Simulation summary

With HSE06 ΔSCF on r2SCAN+rVV10 geometries, we obtain for an I atom (bonded to Si; accepting an H bond from O; one of 3 alike) of intact adsorbed SiI4 on amorphous Al2O3 surface at a coverage of 7.2 OH per nm² (adsorption density 0.90 nm⁻²) (remark: not checked against measurements; one small patch, and a learned potential made the glass; the surface is metastable, as it has a lower form; at best metastable, as a reacted form is lower) a ΔEB(I 3d5/2) relative to Si-bonded I in SiI4 gas of -2.11 eV.
Calculations on an I atom (bonded to Si) of intact adsorbed SiH2I2 on bare (100)-oriented silicon surface with asymmetric dimers in a primitive (2×2) pattern (adsorption density 0.85 nm⁻²) with PBEsol ΔSCF on r2SCAN+rVV10 geometries (remark: not checked against measurements; at best metastable, as a reacted form is lower) yield a ΔEB(I 3d5/2) relative to Si-bonded I in SiH2I2 gas of -1.16 eV.
Calculations on an I atom (in HfI3; bonded to Hf) of reacted HfI4 (split into HfI3 (on Ir and O) and I (on Ir)) on Ir(111), with a quarter layer of O in fcc hollows (2×2) (coverage 0.98 per nm²) with PBEsol ΔSCF on r2SCAN+rVV10 geometries (remark: not checked against measurements; other products may be lower; a charge-transfer final state, so the main line may lie higher) yield a BE(I 3d5/2) + Φ(adsorbate-free surface) − BE(I 3d5/2, I bonded to Hf in HfI4 gas) of -1.71 eV.
With PBEsol ΔSCF on r2SCAN+rVV10 geometries, we obtain for an I atom (bonded to 3 Cu of the surface; one of 4 alike) of reacted SnI4 (split into I2Sn (on Cu) and 2 × I (on Cu)) on clean Cu(111) (adsorption density 1.14 nm⁻²) (remark: not checked against measurements; other products may be lower) a BE(I 3d5/2) + Φ(adsorbate-free surface) − BE(I 3d5/2, I bonded to Sn in SnI4 gas) of -1.94 eV.
Calculations on an I atom (in HHfI2O; bonded to Hf; one of 2 alike) of the adsorbed product of the step O-HfI3* + H2O → O-HfI2(OH)* + HI (earlier: HfI4 binds at O-H and loses I as HI) on α-cristobalite SiO2(101) surface with 4.9 single silanol groups per nm² (adsorption density 0.61 nm⁻²) with r2SCAN ΔSCF on r2SCAN+rVV10 geometries (remark: not checked against measurements; the product may have lower forms) yield a ΔEB(I 3d5/2) relative to Hf-bonded I in HfI4 gas of -0.98 eV, an I 3d5/2 XPS shift due to initial-state effects, relative to Hf-bound I in HfI4 vapor of -0.66 eV and a final-state relaxation contribution to the I 3d5/2 chemical shift from iodine bonded to hafnium in the free HfI4 molecule of -0.32 eV.
Calculations on an I atom (in ISi; bonded to Si) of reacted SiI4 (split into ISi (on Ru) and 3 × I (on Ru)) on pristine RuAl(110) (adsorption density 1.00 nm⁻²) with RPBE ΔSCF on r2SCAN+rVV10 geometries (remark: not checked against measurements; other products may be lower; a charge-transfer final state, so the main line may lie higher) yield a BE(I 3d5/2) + Φ(adsorbate-free surface) − BE(I 3d5/2, I bonded to Si in SiI4 gas) of -2.18 eV.
Calculations on an I atom (bonded to Si of the surface; accepting an H bond from N) of reacted HfI4 (split into HfI3 (on N) and I (on Si)) on a-Si3N4 with 4.3 NH2/nm² and 4.3 NH/nm² (adsorption density 0.86 nm⁻²) with r2SCAN ΔSCF on r2SCAN+rVV10 geometries (remark: not checked against measurements; one small patch, and a learned potential made the glass; the surface is metastable, as it has a lower form; other products may be lower) yield a ΔEB(I 3d5/2) relative to Hf-bonded I in HfI4 gas of -2.70 eV, an I 3d5/2 XPS shift due to initial-state effects, relative to Hf-bound I in HfI4 vapor of -1.78 eV and a final-state relaxation contribution to the I 3d5/2 chemical shift from iodine bonded to hafnium in the free HfI4 molecule of -0.92 eV.
Calculations on an I atom (in HfI3; bonded to Hf; one of 3 alike) of reacted HfI4 (split into HfI3 (on F) and I (on Hf)) on fluorinated (-111) surface of monoclinic HfO2 with 18.3 F atoms per nm² (adsorption density 0.76 nm⁻²) with r2SCAN ΔSCF on r2SCAN+rVV10 geometries (remark: not checked against measurements; the surface is metastable, as it has a lower form; other products may be lower) yield a ΔEB(I 3d5/2) relative to Hf-bonded I in HfI4 gas of -1.21 eV, an I 3d5/2 XPS shift due to initial-state effects, relative to Hf-bound I in HfI4 vapor of -0.42 eV and a final-state relaxation contribution to the I 3d5/2 chemical shift from iodine bonded to hafnium in the free HfI4 molecule of -0.79 eV.
With RPBE ΔSCF on r2SCAN+rVV10 geometries, we obtain for an I atom (bonded to Ti, and to Ni of the surface; one of 2 alike) of intact adsorbed TiI4 on pristine NiAl(110) (adsorption density 1.08 nm⁻²) (remark: not checked against measurements; at best metastable, as a reacted form is lower) a core-level I 3d5/2 binding-energy shift (relative to I bonded to Ti in gaseous titanium tetraiodide, after adding the adsorbate-free surface's work function) of -1.76 eV.
Calculations on an I atom (bonded to Hf) of intact adsorbed HfI4 on Mo(110) surface with a 1/2 ML (2×1) oxygen overlayer in threefold sites (adsorption density 0.89 nm⁻²) with PBEsol ΔSCF on r2SCAN+rVV10 geometries (remark: not checked against measurements; a charge-transfer final state, so the main line may lie higher) yield a BE(I 3d5/2) + Φ(adsorbate-free surface) − BE(I 3d5/2, I bonded to Hf in HfI4 gas) of -1.79 eV.
Calculations on an I atom (bonded to 3 Ru of the surface; one of 3 alike) of reacted SiI4 (split into ISi (on O and Ru) and 3 × I (on Ru)) on Ru(0001), with a quarter layer of O in hcp hollows (2×2) (coverage 0.99 per nm²) with PBEsol ΔSCF on r2SCAN+rVV10 geometries (remark: not checked against measurements; other products may be lower) yield a BE(I 3d5/2) + Φ(adsorbate-free surface) − BE(I 3d5/2, I bonded to Si in SiI4 gas) of -1.42 eV.